a 2-atom Pt cluster on Si(111), with one H on each top Si atom, lowest form found, including any reaction with the surface by r2SCAN+rVV10 (remark: this method missed its lab check; it reacts with the surface, and a lower structure may well be missing) => per-atom dissociation energy of the supported cluster into isolated adatoms 0.30 eV, E/atom above the bulk metal 1.17 eV, average binding energy per atom of the supported cluster, free-atom reference (positive = bound) 4.94 eV
a 4-atom Ir cluster on TiN(111), with a full layer of O in the places of the next N, lowest form found, unreacted with the surface by PBEsol (remark: the same calculation in r2SCAN+rVV10 missed its lab check; rests on an intact structure that is metastable against reacting with the surface; an idealized termination) => per-atom dissociation energy of the supported cluster into isolated adatoms 2.60 eV, E_detach (one atom to an isolated adatom) 3.95 eV, energy required to break up into separate 2- and 2-atom clusters on the surface 4.45 eV
Al_6 cluster on α-cristobalite SiO2(101) with 4.9 single silanols per nm², most stable configuration found, no reaction with the surface by PBEsol (remark: the same calculation in r2SCAN+rVV10 missed its lab check; may include a change of the surface itself; rests on an intact structure that is metastable against reacting with the surface) => per-atom dissociation energy of the supported cluster into isolated adatoms 1.57 eV, E_detach (one atom to an isolated adatom) 2.56 eV, E/atom above the bulk metal 1.44 eV, average binding energy per atom of the supported cluster, free-atom reference (positive = bound) 2.37 eV, energy required to break up into separate 4- and 2-atom clusters on the surface 3.71 eV, energy required to break up into separate 3- and 3-atom clusters on the surface 3.31 eV